formula; case; theory; F–Si internuclear separation for the bond holding it to the surface before the recoil is applied [Å]; pre-kick Bader charge of the kicked F [e]; mean Bader charge ⟨q_Si⟩ of its bonding partners before the recoil [e]
initially bare α-quartz SiO2(0001), closed by siloxane bridges, then modified (added HF: 0.7 per nm²); recoil ejection of F from the surface, topmost F, bonded to 1 surface Si atom, initial velocity along the outward normal, 1.44 nm² supercell, T = 0 K; r2SCAN meta-GGA; 1.57; -0.83; 3.25